Calculated properties

Formula	System	Method	Remark	Fracture-surface segregation energy of a substitutional solute relative to bulk NiSi, solute on the NiSi side (negative if bound) [eV]
Ni-site Al substitution at the coincidence interface joining Pnma NiSi(010) to Ta-terminated WC-type TaN(0001)	one solute atom per 1.42 nm², with TaN strained 3.5% and -3% to fit a 5:19 surface-cell match at 7.4° rotation	DFT-r2SCAN	not checked against measurements; an idealized interface, with no sites tried inside the TaN; the host has moments that may be an artifact; the conductor would break within itself first	-2.43